{"formula": "C3H12BN", "sg": "R3m", "xc": "r2SCAN+D3(BJ)", "remark": "doubtful", "average electron effective mass [m_e]": 0.81}
{"formula": "Ag2TiS2Te", "sg": "Cmc2_1", "xc": "r²SCAN", "average electron effective mass [m_e]": 1.22}